Calculated properties

Ru/o-Hf$_{0.5}$Zr$_{0.5}$O$_2$/Ru stack in short circuit ((111)-oriented Pca2_1 film, (0001)-oriented metal), 6 cation planes thick, ordered alloy, hcp Ru strained to fit the film, abrupt single-domain model, polarization counted from cubic fluorite, with Zr in place of all the outermost cations at its top interface, polarized toward the top interface, at the interface that the polarization points toward by r2SCAN+rVV10 (remark: not checked against measurements) -> out-of-plane separation Δz between the film's outermost cations and the electrode's terminating plane 2.80 Å, buckling Δz of the first electrode plane 0.15 Å, total Bader charge in the interface-side half of the electrode slab -0.74 e/nm², average Bader charge of the film's outermost O atoms -1.28 e, maximum O–cation rumpling at the film's termination (positive for O outward) 0.80 Å
CF$_2$ on the As-dimer-terminated GaAs(100)-(2×2) surface with one H on each dimer, intact molecule, surface coverage 0.78 nm^-2 by r2SCAN+rVV10 in VASP (remark: not checked against measurements; at best metastable, as a reacted form is lower in r2SCAN+rVV10; a bond of the surface opens) -> E$_{ads}$ (negative for stable adsorption) -1.41 eV
the reaction AlCl* → Al* + Cl* on Al/Rh-terminated RhAl(110) precovered with 8.9 O per nm², 1.01 nm² cell by RPBE//rev-vdW-DF2 (remark: the surface itself rearranges; the layer rearranges into a higher form than its reference, and a lower one may exist; the saddle has no imaginary mode on a rigid slab; may include a further rebuilding of the surface) -> forward barrier E$_a$,fwd, referenced to the adsorbed reactant 1.74 eV
gas-phase ligand exchange Mo((CH3)3CN)2(N(CH3)2)2 + SiH2Cl2 → Mo((CH3)3CN)2(N(CH3)2)Cl + SiH2ClN(CH3)2 by PBE0-D3(BJ)//ωB97X-D3(BJ) (remark: not checked against measurements) -> ΔH of reaction at 298 K -55.9 kJ/mol
baddeleyite-type hafnium(IV) oxide, Ti$_{Hf}$–C$_{O}$ pair, charge +2, on the O site with 3 Hf at 2.04 to 2.14 Å, atom: Ti with 6 O at 1.95 to 2.32 Å and 1 C at 1.98 Å, part of the defect by HSE06 ΔSCF on r2SCAN geometries (remark: such values missed their lab check, which had only other elements) -> Ti 2p XPS chemical shift vs. Ti on the Hf site (q = 0) -1.42 eV
monoclinic zirconium(IV) oxide, La$_{Zr}$–Cl$_{O}$ pair, net charge +1, electron spin 1/2, host O site with 3 bonds to Zr averaging 2.09 Å, symmetry close to C1 by DD-PBE0 on HSE06 geometries (remark: this charge is never the stable one) -> summed spin population Σρ(Cl) 0.15 electrons, summed spin population Σρ(La) 0.00 electrons, summed spin population Σρ(O) 0.86 electrons, summed spin population Σρ(Zr) -0.01 electrons
molybdenite (moly disulfide) (P6$_3$/mmc, No. 194), W$_{Mo}$–C$_{S}$ pair, 2H polytype, at the measured lattice, charge 0, Cs symmetry, local vibrational mode: the 2nd highest of 3 by HSE06 -> harmonic vibrational frequency 630 cm-1
single W adatom on F-terminated Si(111) (one F per surface Si atom) by r2SCAN+rVV10 (remark: this method missed its lab check on metal adatoms; a lower site may have been missed; an idealized termination; one such structure, met by chance) -> adsorption energy from the free atom, once it has entered or rearranged the surface -3.949 eV